Computed values

Hf2IrRu (P4/mmm, No. 123) / r2SCAN / imaginary dielectric function ε2 (interband only) at 0.5 eV 61 / imaginary dielectric function ε2 (interband only) at 0.75 eV 26 / imaginary dielectric function ε2 (interband only) at 1 eV 17 / imaginary dielectric function ε2 (interband only) at 1.25 eV 18 / imaginary dielectric function ε2 (interband only) at 1.5 eV 17 / imaginary dielectric function ε2 (interband only) at 2 eV 16
Br5CsTl4 (Immm, No. 71) / r²SCAN+rVV10 / centre of gravity of the occupied Br 4p states with respect to the top of the valence band -1.75 eV
ScSnZr2 (P4/mmm, No. 123) / r2SCAN / volume-specific absorption cross-section σ_abs/V of a small sphere in H₂O (400–700 nm) 19 μm²/μm³ / volume-specific absorption cross-section σ_abs/V of a small sphere in H₂O (700–1350 nm) 5.1 μm²/μm³
As4K6Tc (P63mc, No. 186) / r²SCAN+rVV10 / average volume per atom 32.8 Å^3/atom